Computed values

SnInAgTe₄ (space group I-4, #82) by r²SCAN+SOC -> average volume per atom 35.3 A^3/atom
chalcopyrite MgSiP₂, uniaxial ε_[001] = -2.25%, ε_⊥ = 0 by DD-r²SCANH -> calculated band gap 2.01 eV [observed: unstrained MgSiP2 (chalcopyrite, I-42d): band gap 2.03 eV (298 K, pseudodirect, E perpendicular to c, photoconductivity)]
Nb2AlC (space group R3m) by DFT (r2SCAN) -> minimum optical phonon frequency ω_min at the Γ point (imaginary modes negative) 177.8 1/cm
CoV₃Hf₂ (space group R-3m, #166), under uniaxial strain of -1% in the [11-20] direction by DFT (r2SCAN) -> minimum optical phonon frequency ω_min at the Γ point (imaginary modes negative) 103.3 1/cm
Ba₂O₂Te (space group C2/m, #12) by MACE-MPA-0 (machine-learned potential) -> formation energy -1.83 eV atom⁻¹
ZnHg₂MgSe₄ (space group R3m, #160), under uniaxial strain of +1.6% in the [0001] direction by hybrid DFT (HSE06) -> calculated band gap 0.89 eV
W₂InScO₈ (space group P-3m1, #164), at a pressure of 4 GPa by hybrid DFT (HSE06) -> calculated band gap 3.57 eV
Heusler MnCo2Si (space group Fm-3m), +4.5% biaxial strain in the (110) plane by hybrid DFT (HSE06) -> minimum optical phonon frequency ω_min at the Γ point (imaginary modes negative) 208.3 1/cm